Simulation summary

## AgAuSc(110) surface (space group I4mm), thickness t = 12.4 Å
r2SCAN+SOC results
remark: doubtful: it includes the strain energy of another functional's geometry
surface energy: 1.22 J/m2

## Ru5Ir4 (space group I4/mmm), (100) surface, 12.1 Å film
LDA results
remark: doubtful: it includes the strain energy of another functional's geometry
surface energy: 3.90 J/m2

## Li2BrI (space group Cm), (010) surface, 10.8 Å film
r2SCAN+D3(BJ)-ATM results
remark: doubtful: it includes the strain energy of another functional's geometry
surface energy: 0.24 J/m2

## ceria (CeO2), (111) surface, thickness t = 12.5 Å
r2SCAN-L results
remark: doubtful: it includes the strain energy of another functional's geometry
surface energy: 0.78 J/m2
experimental value: CeO2 (Fm-3m): mean surface energy = 1.16 J/m² (surface enthalpy, anhydrous surface, averaged over facets, calorimetry on nanoparticles)

## RhTa2Zr2(110) surface (space group I4/mmm), thickness t = 4.7 Å
HSE06 results
remark: doubtful: it includes the strain energy of another functional's geometry
surface energy: 2.08 J/m2

## AlPd3(101) surface (space group I4/mcm), thickness t = 8.9 Å
EAM (force field) results
remark: doubtful
surface energy: 1.39 J/m2

## TaHfVC3(110) surface (space group I4mm), thickness t = 4.4 Å
HSE03 results
remark: doubtful: it includes the strain energy of another functional's geometry
surface energy: 1.66 J/m2

## Ga4SiO8(110) surface (space group C2/m), thickness t = 8.5 Å
r2SCAN+D4 results
surface energy: 1.52 J/m2